Calculated properties

Formula; Symmetry; Case; Functional; Remark; Isotropic ²⁹Si hyperfine coupling a [MHz]; Axial ²⁹Si hyperfine coupling b (A∥ = a + 2b) [MHz]
diamond cubic Si; Fd-3m; Ir on Si's site, charge 0, spin 1/2, about C3v symmetry, nucleus: Si with 4 Si at 2.36 Å, 7.79 Å from the atom with the most spin, mean of 3 alike; HSE06; "rough, as it's sensitive to the k-mesh; the isotropic part lacks core polarization"; -3.52; -0.98